compound; case; functional; remark; result
aqueous cleavage of the Si-O bond of Si(OH)2-O in the ring Si(OH)2O(Si(OH)2O) (a cluster model of strained SiO2) by acid hydrolysis with H3O⁺; 3 added explicit waters, c(etchant) = 1 mol/L, along the associative path; ωB97M-V/SMD//B3LYP-D4; "this method missed its lab check; the vibrations don't confirm a saddle; probably too high, as the hydronium must stay beside the bond"; ΔE‡_elec (separated reactants → TS2, Si–O bond rupture, 2 × H transfer) -22.6 kJ mol⁻¹
the aqueous cleavage of the Si-C bond of Si(OH)3-C2H5 (a cluster model of a low-k film, as made or after a plasma) by water; 3 further explicit waters, in pure water, dissociative path; ωB97M-V/SMD//B3LYP-D4; "this method missed its lab check; no saddle was found, so a constrained structure stands in for it"; electronic energy of TS2 (Si–O bond formation) relative to separated reactants 99.4 kJ mol⁻¹
hydrolytic cleavage of the gallium–arsenic bond of the GaAs model compound Ga(OH)₂(H₂O)-AsH₂ by H2O in an aqueous medium; no further explicit waters, etchant at 1 mol/L, hydrolysis; ωB97M-V/SMD//B3LYP-D4; "this method missed its lab check; no saddle was found, so a constrained structure stands in for it; includes the metal's uptake of water; the metal may hold too few waters"; electronic energy change from the isolated reactants to transition state 2 (Ga-As bond dissociation) 61.2 kJ mol⁻¹
the aqueous cleavage of the Si-Br bond of SiH2(SiH3)-Br (a cluster model of silicon after a halogen's etch) by HF; 3 further explicit waters, etchant at 1 mol/L, associative path; ωB97M-V/SMD//B3LYP-D4; "this method missed its lab check; no saddle was found, so a constrained structure stands in for it"; electronic energy change from the isolated reactants to transition state 2 (Si-Br bond dissociation) -22.1 kJ mol⁻¹
cleavage of the B–O bond in the borosilicate glass model cluster B(OH)F–OSi(OH)₃ by aqueous F⁻; 3 added explicit waters, c(etchant) = 1 mol/L, along the associative path; ωB97M-V/SMD//B3LYP-D4; "this method missed its lab check; no saddle was found, so a constrained structure stands in for it"; electronic energy change from the isolated reactants to transition state 2 (B-O bond dissociation) -1.5 kJ mol⁻¹
the aqueous cleavage of the In-P bond of In(OH)2(H2O)-PH2 (a cluster model of InP) by water; 4 further explicit waters, in pure water, hydrolysis; ωB97M-V/SMD//B3LYP-D4; "this method missed its lab check; no saddle was found, so a constrained structure stands in for it; includes the metal's uptake of water; the metal may hold too few waters"; electronic energy change from the isolated reactants to transition state 2 (In-P bond dissociation) 52.3 kJ mol⁻¹
solution-phase Si–Br scission by HF (halogen-etched silicon model cluster Si(SiH₃)₃–Br, water as solvent); 3 added explicit waters, c(etchant) = 1 mol/L, along the associative path; ωB97M-V/SMD//B3LYP-D4; "this method missed its lab check; no saddle was found, so a constrained structure stands in for it"; electronic energy change from the isolated reactants to transition state 2 (Si-Br bond dissociation) -15.5 kJ mol⁻¹
aqueous reaction between the OH⁻ anion and GeH₃-H that breaks the Ge–H bond; 3 added explicit waters, c(etchant) = 1 mol/L, along the associative path; ωB97M-V/SMD//B3LYP-D4; "this method missed its lab check; no saddle was found, so a constrained structure stands in for it"; electronic energy change from the isolated reactants to transition state 2 (Ge-H bond dissociation) 74.1 kJ mol⁻¹
aqueous TiF₃-OTi(OH)₃ + HF reaction (Ti–O cleavage, TiO₂ cluster model); 3 additional explicit waters, etchant concentration 1 mol/L, via initial coordination of the entering group to the metal; ωB97M-V/SMD//B3LYP-D4; "this method missed its lab check; no saddle was found, so a constrained structure stands in for it; includes the metal's uptake of water; the metal may hold too few waters; forms with a further bridge, which can be much lower, were left out"; electronic energy change from the isolated reactants to transition state 2 (Ti-O bond dissociation) -89.1 kJ mol⁻¹
reaction in water in which HO₂⁻ oxidizes the Si-H bond of Si(GeH₃)₃-H (a molecular model of SiGe); stepwise oxidative pathway, 1 M etchant, 3 added explicit waters; ωB97M-V/SMD//B3LYP-D4; "this method missed its lab check; probably too high, as this functional overestimates saddles with a long O-O bond"; electronic energy of the second transition state relative to the separated reactants (H-O forms, Si-H breaks and O-O breaks) 42.6 kJ/mol
aqueous cleavage of the In-O bond of In(OH)2(H2O)-OSn(OH)3 (a cluster model of an oxide of In, Ga, Zn or Sn, such as IGZO or ITO) by oxalic acid; 3 additional explicit waters, etchant concentration 1 mol/L, via initial coordination of the entering group to the metal; ωB97M-V/SMD//B3LYP-D4; "this method missed its lab check; no saddle was found, so a constrained structure stands in for it; includes the metal's uptake of water; the metal may hold too few waters; forms with a further bridge, which can be much lower, were left out"; electronic energy of TS2 (In–O bond formation) relative to separated reactants -88.6 kJ mol⁻¹